DFT results

Crystal; System; Theory; Remark; ¹⁷O hyperfine coupling (Axx + Ayy + Azz)/3 [MHz]; ¹⁷O anisotropic hfi parameter (A∥ − a)/2 [MHz]
monoclinic ZrO2; Sr_{Zr}-V_{O} associate, charge +1, spin 1/2, on the O site with 3 Zr at a mean 2.09 Å, about C1 symmetry, nucleus: O with 3 Zr at 2.17 to 2.34 Å and 1 O at 2.24 Å, with the most spin; r2SCAN on HSE06 geometries; "this charge is never the stable one; in a test radical the isotropic part was over 25% off the all-electron value"; -82.3; -103
baddeleyite-type HfO2; C_{O}-W_{Hf} associate, charge -1, spin 1/2, on the O site with 4 Hf at a mean 2.20 Å, about C1 symmetry, nucleus: O with 3 Hf at 2.06 to 2.10 Å and 1 W at 2.71 Å, 2.71 Å from the atom with the most spin; r2SCAN on HSE06 geometries; in a test radical the isotropic part was over 25% off the all-electron value; -20.7; -3.82